At the DFT-r2SCAN level, Y diffusion along the coincidence interface of Rh(111) with O-terminated α-quartz SiO2(0001) (13:4 coincidence cell, rotation angle 13.9°, SiO2 strained by -1.5% and -1.5%) (remark: this method missed its lab check; an idealized interface; metastable, as the host can rebuild around the defect; the defect probably lies lower away from the interface) shows an E_m^[-101] (Y interstitial/interstitialcy) of 3.50 eV and an E_m^[1-21] (Y interstitial/interstitialcy) of 3.50 eV.